DFT results

a single Ru adatom on Mo(100) | DFT (PBEsol) (remark: the same calculation in r2SCAN+rVV10 missed its lab check on barriers; a lower route may have been missed; a lower site may have been missed) | lowest hopping diffusion barrier 1.324 eV | surface migration energy by the hopping mechanism, second easiest direction 1.354 eV | activation energy for adatom exchange with a surface atom 1.088 eV
single molybdenum adatom on Ru(0001) whose surface layer is a quarter Pd | RPBE (remark: not checked against measurements; the added element's arrangement is assumed) | lowest hopping diffusion barrier 1.490 eV
single ruthenium adatom on Cu(111) whose surface layer is a quarter Pb | RPBE (remark: not checked against measurements; the adatom is metastable, as it's lower once it enters or rearranges the surface; functionals disagree on its spin; the added element's arrangement is assumed) | lowest hopping diffusion barrier 0.781 eV | activation energy for adatom exchange with a surface atom 1.002 eV
sodium adatom on cobalt (0001) | RPBE (remark: the same calculation in r2SCAN+rVV10 missed its lab check on barriers) | lowest hopping diffusion barrier 0.005 eV
rhodium adatom on tantalum (100) | RPBE (remark: the same calculation in r2SCAN+rVV10 missed its lab check on barriers) | lowest hopping diffusion barrier 1.850 eV | activation energy for adatom exchange with a surface atom 2.151 eV
isolated Co adatom on Cl-passivated Si(111) with one Cl per top-layer Si atom | r²SCAN+rVV10 (remark: this method missed its lab check on barriers; the adatom is metastable, as it's lower once it enters or rearranges the surface; it may sink or react before it hops; it lies within the top layers, so is no ordinary adatom; may depend on the cell and k-mesh) | lowest hopping diffusion barrier 0.623 eV
a single Mo adatom on Ag(110) | DFT (PBEsol) (remark: the same calculation in r2SCAN+rVV10 missed its lab check on barriers; the adatom is metastable, as it's lower once it enters or rearranges the surface) | lowest hopping diffusion barrier 0.191 eV | surface migration energy by the hopping mechanism, second easiest direction 1.350 eV | activation energy for adatom exchange with a surface atom 0.191 eV
isolated Ru adatom on W(110) under 1.5% biaxial compressive strain | RPBE (remark: not checked against measurements) | lowest hopping diffusion barrier 0.827 eV
isolated Ta adatom on O-terminated TiN(111) (a full O monolayer in place of the next N layer) | rev-vdW-DF2 (remark: the same calculation in r2SCAN+rVV10 missed its lab check on barriers; an idealized termination) | lowest hopping diffusion barrier 1.211 eV
single Y adatom on a MoS$_{2}$ monolayer | rev-vdW-DF2 (remark: the same calculation in r2SCAN+rVV10 missed its lab check on barriers) | lowest hopping diffusion barrier 0.352 eV
a single Mo adatom on Re(0001) | r²SCAN+rVV10 (remark: this method missed its lab check on barriers) | lowest hopping diffusion barrier 0.308 eV